First-principles data

At the r²SCAN+D3(BJ) level, gallium at the zinc position (GaZn) in ZnSnAsSb (Cc) (1 in 8) (remark: doubtful) shows an energy of substitution of 0.4 eV.

According to HSE, the neutral antimony vacancy (VSb) in Sc6Sb2As3Te (C2/m) (36-atom cell, from the pure elements) (remark: doubtful: it includes the strain energy of another functional's geometry) has a formation enthalpy of 3.1 eV.

According to BEEF-vdW, a neutral hydrogen interstitial defect (H_i) in Mn2NiGe (P4/mmm) (32-atom cell, from the pure elements) (remark: doubtful: it includes the strain energy of another functional's geometry) has a formation enthalpy of -0.2 eV.

At the GGA-PBEsol level, chromium at the manganese position (CrMn) (next to 4 Co and 4 Mn) in Hg2CuTi-type Mn2CoGa (1 in 16) (remark: doubtful) shows a unit-cell parameter a of 5.663 Å, a mean distance between the dopant and its 8 nearest neighbours of 2.454 Å and a change in average atomic volume of -0.025 %.

According to r²SCAN+D3(BJ), the SrIrZn2 (10-10) surface (P63/mmc) (11.2 Å film) has a vacuum work function of 3.3 eV.

At the EAM (force field) level, Ta2WPt (Ama2) shows a B0 of 218 GPa.

At the DFT-LDA level, the Ba2Au6AgZn (010) surface (C2/m) (6.9 Å film) (remark: doubtful) shows a near-Fermi-level density of states (DOS, window half-width ≈ 0.2 eV) of 0.313 states/eV per atom.

At the DFT-LDA level, a sheet of ordered W0.5Mo0.5S0.5Te1.5 (P21/m) (2 layers) shows an ionization energy of 4.4 eV.

According to DFT-LDA, the Au2Sb (0001) surface (P63/mmc) (12.8 Å film) (remark: doubtful: it includes the strain energy of another functional's geometry) has a surface energy σ of 1.6 J/m2.

According to r²SCAN, AlIn5Ga6O18 (P1) (remark: doubtful) has a hole effective mass mh* harmonically averaged over directions of 5.664 m₀.

At the TM level, a neutral tin-on-germanium antisite (SnGe) in ordered RuGe0.5Sn0.5 (P4/mmm) (32-atom cell) shows a near-Fermi-level density of states (DOS, window half-width ≈ 0.4 eV) of 0.302 states/eV per atom.

At the r²SCAN level, the MgZn2O3 (11-20) surface (P-3m1) (9.0 Å film) shows a surface energy σ of 1.9 J/m2.

At the optB88-vdW level, the (110) surface of Sc5Co4Cu (P4/mmm) (8.7 Å film) shows a vacuum work function of 3.3 eV.

At the r²SCAN level, the (11-20) surface of SrRuFeO6 (P312) (10.1 Å film) shows an ionization energy of 6.0 eV.

At the r²SCAN level, a (001) film of iron(II) fluoride (about 10 Å thick) (remark: not the ground state; doubtful: the result may owe much to the strain of another method's geometry) shows an E_vac − E_CBM of 4.2 eV.

At the r²SCAN+D3(BJ) level, magnesium at the gallium position (MgGa) (next to 1 In and 3 Se) in ordered In0.5Ga0.5Se (P-6m2) (1 in 12) shows a unit-cell parameter a of 3.908 Å, a unit-cell parameter c of 32.64 Å, a mean distance between the dopant and its 4 nearest neighbours of 2.645 Å and a change in average atomic volume of 0.175 %.

According to HSE, the (110) surface of Mg2FeGa3 (Cmcm) (9.0 Å film) has a net magnetic moment μ of 0.4 Bohr magnetons per atom.

At the HSE level, tin at the indium position (SnIn) (site 1 of 4) in In4GaAlSb6 (C2) (1 in 12) (remark: doubtful: it includes the strain energy of another functional's geometry) shows an energy of substitution of 0.3 eV.

At the DFT-LDA level, the (10-10) surface of LiSnS2 (R-3m) (4.3 Å film) (remark: doubtful: it includes the strain energy of another functional's geometry) shows a surface energy σ of 0.5 J/m2.

At the HSE level, ordered Na0.8Li0.2I (R-3m) shows a calculated widest gap in the density of states around EF of 4.720 eV and a calculated E_LUMO − E_HOMO of 4.720 eV.

According to TASK, antimony at the oxygen position (SbO) in AgNCO (P21/m) (1 in 8) (remark: doubtful: differences from other cells or methods may come from unequal k-meshes, smearings or other settings) has a maximum local spin moment of 0.286 μ_B.

At the DFT-LDA level, the KBiSeTe (11-20) surface (R3m) (6.6 Å film) shows a calculated Eg (direct) of 0.937 eV.

At the MACE-MPA-0 (machine-learned potential) level, tantalum at the titanium position (TaTi) (site 1 of 3) in Ti5Rh3 (P4/mmm) (1 in 20) shows an energy of substitution of 0.9 eV.

At the PET-MAD-S 1.6 (machine-learned potential) level, a neutral Cu vacancy (site 1 of 2) in SrCu (Pnma) (32-atom cell, Cu-rich) shows a formation enthalpy of 0.4 eV.

At the HISS level, the ilmenite-type zinc metatitanate (10-11) surface (12.5 Å film) shows an E_vac − E_CBM of 3.0 eV.

At the r²SCAN level, Ba3RaF8 (Pm-3m) shows a V/N of 20 Å³/atom.

According to DFT-LDA, sodium at the zirconium position (NaZr) in Co2ZrSi2 (I4/mmm) (1 in 5) has a near-Fermi-level density of states (DOS, window half-width ≈ 0.4 eV) of 0.563 states/eV per atom.

According to PBEsol+D3(BJ), wurtzite-derived Mg2SbN3 (Cmc21) has a calculated Eg (direct) of 1.648 eV.

According to HSE, the CuAu-type NbIr (101) surface (4.6 Å film) (remark: doubtful: the cells may differ in a second way, such as a distortion that only some of them made, so their differences needn't come from the stated change) has a near-Fermi-level density of states (DOS, window half-width ≈ 0.2 eV) of 0.679 states/eV per atom.

According to PET-OMat-S (machine-learned potential), Ga13N2 (R-3m) has a V/N of 20 Å³/atom.

At the vdW-DF-cx level, the MgCd3Zn2S6 (10-10) surface (P31m) (6.0 Å film) (remark: doubtful: it includes the strain energy of another functional's geometry) shows a surface energy σ of 0.6 J/m2.

At the HSE level, V3W3Mo2 (Immm) (remark: doubtful: it includes the strain energy of another functional's geometry) shows a formation energy per atom of -0.1 eV per atom.